Calculated properties

At the rev-vdW-DF2 level, the band of the O-H stretch of weakly hydrogen-bonded OH bonded to Si (the lower in wavenumber of 2 such; one mode per cell) at the reacting site before the step O-HfI3* + H → O-HfI2* + HI (earlier: HfI4 binds at O-H and loses I as HI) on α-cristobalite SiO2(101) with 4.9 single silanols per nm² (1.6 nm² cell) shows an average length of the stretching bonds of 0.982 Å.